## Cl-passivated Si(001)-(2×1) with rebonded SB step edges, reaction SiH2(g) + Cl* → SiH2Cl* (insertion in a surface bond) at a surface Si atom that is rebonded to a step, 4.73 nm² slab cell
transition-state theory on r²SCAN+rVV10 results
remark: not checked against measurements; a higher saddle may lie on the way; a structure isn't fully relaxed
log10 of the rate in s⁻¹ per unoccupied site for gas-phase reactant at 1 Torr crossing the barrier at 600 °C: 4.6
log10 of the rate in s⁻¹ per unoccupied site for gas-phase reactant at 1 Torr crossing the barrier at 800 °C: 4.2
log10 of the rate in s⁻¹ per unoccupied site for gas-phase reactant at 1 Torr crossing the barrier at 1000 °C: 3.9

## SiO₂(101) surface (α-cristobalite) bearing 4.9 OH/nm² as single silanols, reaction O-WCl4* + SiH4 → O-WHCl3* + SiH3Cl (ligand swap with a co-reactant; following O-H* + WCl5 → O-WCl4* + HCl; the grafted W is bonded to one O and one OH of the surface), 1.63 nm² slab cell
transition-state theory on HSE06-D3(BJ)//r²SCAN+rVV10 with a ωB97M-V cluster correction results
remark: not checked against measurements
log10 of the rate in s⁻¹ per unoccupied site for gas-phase reactant at 1 Torr crossing the barrier at 100 °C: -4.5
log10 of the rate in s⁻¹ per unoccupied site for gas-phase reactant at 1 Torr crossing the barrier at 200 °C: -2.8
log10 of the rate in s⁻¹ per unoccupied site for gas-phase reactant at 1 Torr crossing the barrier at 300 °C: -1.7
log10 of the rate in s⁻¹ per unoccupied site for gas-phase reactant at 1 Torr crossing the barrier at 400 °C: -0.9
base-10 logarithm of the rate constant (s⁻¹) at 100 °C, with the adsorbed state as the initial state: 0.5
base-10 logarithm of the rate constant (s⁻¹) at 200 °C, with the adsorbed state as the initial state: 3.0

## Si₀.₅Ge₀.₅(100) 2×1 with a single F bonded to each dimer atom, etch step (*Si)GeF3 + HF(g) → *SiH + GeF4(g) (HF breaking the last Ge-Si back bond; once the site has reacted with 2 F2), 1.22 nm² cell, Ge site starting with 1.70, 1.74 and 1.75 Å bonds to F and one 2.38 Å bond to Si
transition-state theory on ωB97M-V//r²SCAN+rVV10 with a CCSD(T) cluster correction results
remark: r2SCAN+rVV10 missed its lab check on barriers; one random arrangement of the alloy
base-10 logarithm of the forward rate per unoccupied site in s⁻¹, from the gas at 1 Torr, 25 °C: -31.8
base-10 logarithm of the forward rate per unoccupied site in s⁻¹, from the gas at 1 Torr, 250 °C: -17.0
base-10 logarithm of the forward rate per unoccupied site in s⁻¹, from the gas at 1 Torr, 600 °C: -9.0
base-10 logarithm of the forward rate constant in s⁻¹ at 25 °C, with the adsorbed state as the initial state: -26.2
base-10 logarithm of the forward rate constant in s⁻¹ at 250 °C, with the adsorbed state as the initial state: -9.6
base-10 logarithm of the forward rate constant in s⁻¹ at 600 °C, with the adsorbed state as the initial state: -0.7